DFT results

formula & space group & system & functional & remark & result \\
\hline
LaGaOSe$_2$ & Pca2$_1$, #29 & neutral vacant O site (VO), 40 atoms/cell & DD-RSH-CAM+SOC & doubtful & calculated largest eigenvalue gap in the neighborhood of the Fermi level 1.013 eV \\
RuRh$_5$Al$_6$ & Immm, #71 & - & optB88-vdW & - & density of states N(E) averaged over approximately E$_F$ ± 0.4 eV 0.185 states/eV per atom \\
WPd$_3$ & Pmmn, #59 & - & PBEsol+DMFT & - & long-time d-shell moment in the paramagnet (maximum over sites) 0.006 μ_B; maximum short-time (τ = 0) d-shell moment 0.805 μ_B; quasiparticle mass enhancement 1/Z 1.021 \\
RuRh & - & (10-11) film, about 9 Å thick ({20-21} on the underlying hexagonal axes) & DFT-PBEsol & - & calculated energy gap 0.00 eV \\
Ru$_8$SiGe$_3$ & Pm, #6 & - & DFT-r2SCAN & - & average bond length from Si to its 10 closest atoms 2.604 angstrom; average bond length from Ge to its 10 closest atoms 2.627 angstrom \\
Li$_2$MnF$_5$ & C2/c, #15 & neutral vacant F site (VF) (next to 2 Li and 2 Mn), 32 atoms/cell & DFT-r2SCAN & doubtful & total magnetization of the cell 0.416 μ_B; maximum local spin moment 3.991 μ_B \\
V$_2$O$_5$ & P$\bar{1}$, #2 & Y at the vanadium position ($\mathrm{Y_{V}}$) (5-fold site), site fraction 1/8 & rVV10 & - & ΔE$_{sub}$ 1.03 eV \\
Rh$_2$Co$_3$Ni & C2/m, #12 & - & DFT-HSE06 & - & net spin moment 1.54 μB per atom \\
BSe & Fmm2, #42 & 2D sheet, 2 layers thick & PET-MAD-S 1.6+D3(BJ) (machine-learned potential) & - & cleavage energy E$_{cl}$ 0.34 J/m² \\
CuGe$_2$As$_3$ & Imm2, #44 & (0 1 0) surface plane, 11.8 Å thin film & DFT-r2SCAN & - & surface energy 0.74 J/m² \\
Y$_3$Au$_2$Ag$_3$ & P$\bar{6}$2m, #189 & (10$\bar{1}$0) surface plane, 19.1 Å thin film & TM & - & electron work function 3.48 eV \\
MgPdGa & Pnma, #62 & (0 1 0) surface plane, 6.3 Å thin film & DFT-r2SCAN & - & mean distance to the closest neighbouring atom 2.585 angstrom; vertical distance between the film's topmost and bottommost nuclei 4.257 angstrom; shortest interatomic distance 2.515 angstrom \\
Bi5SbSe3Te6 & Cm & sheet, 1 layer & HSE06+D3(BJ) & doubtful & ionisation energy 5.81 eV \\
GdZn$_2$Al$_2$ & Fmmm, #69 & - & DFT-PBEsol & - & a-axis length 5.762 angstrom; cell length b 5.769 angstrom; length of lattice vector c 10.87 angstrom; mass per unit volume 6.289 g/cm^3; mean distance to the closest neighbouring atom 2.590 angstrom; average bond length from Gd to its 16 closest atoms 3.256 angstrom \\
Pt$_5$Ni$_6$ & P1, #1 & - & DFT-PBEsol & - & density of states N(E) averaged over approximately E$_F$ ± 0.4 eV 1.480 states/eV per atom; spin polarisation of the electronic states near the Fermi level -42.46 %; maximum local spin moment 0.752 μ_B \\
AuCu$_2$In$_4$ & C2/m, #12 & - & DFT-r2SCAN & - & E$_{form}$ -0.12 eV/atom \\